crystal & symmetry & system & theory & remark & static dielectric constant ε$_{0}$ & measured \\
\hline
K$_{2}$SeI$_{4}$ & I4/mmm & +3.38% shear strain between [001] and [110] & DFT-PBEsol & - & 8.7 & - \\
Mg$_{2}$STe & I-42d & - & DFT-PBEsol & - & 7.8 & - \\
MgCdZn$_{2}$Te$_{4}$ & Amm2 & - & DFT-PBEsol & doubtful & 10.7 & - \\
CsRbLi$_{4}$AsP & Pmm2 & - & DFT-PBEsol & doubtful & 12.7 & - \\
ZnO (zinc monoxide) & P4$_{2}$/mnm & - & r2SCAN+D3(BJ)-ATM & doubtful & 8.6 & ZnO (P63mc): static permittivity = 8.84 (300 K, for longitudinal acoustic mode) \\
BaGeAs$_{2}$O$_{8}$ & C2/m & -2% biaxial strain in the (001) plane & DFT-r2SCAN & - & 9.5 & - \\
CsYHgF6 & P312 & +1% uniaxial strain along [0001] & DFT-PBEsol & - & 7.4 & - \\
GaTaO$_{4}$ (gallium orthotantalate) & C2/m & - & DFT-r2SCAN & - & 13.2 & - \\
Ba$_{2}$In$_{2}$O$_{5}$ (barium indium oxide) & I-42m & - & DFT-PBEsol & - & 16.2 & - \\
Ba$_{2}$HgO$_{2}$Br$_{2}$ & C2/m & +1.2% uniaxial strain along [001] & DFT-PBEsol & - & 10.8 & - \\
Cs$_{2}$TiBr$_{4}$Cl$_{2}$ & I4/mmm & - & DFT-PBEsol & - & 7.8 & - \\
Rb$_{2}$CsTcO$_{4}$ & I-4 & - & DFT-PBEsol & doubtful & 9.9 & - \\